First-principles data

formula, symmetry, system, functional, surface energy [J/m2]
CuFe2SnC2O4F12, C2/c, (100) surface, r2SCAN+rVV10, 0.52
triclinic Ca₂Fe₃IrSi₄, P1, (012) surface, r2SCAN, 1.46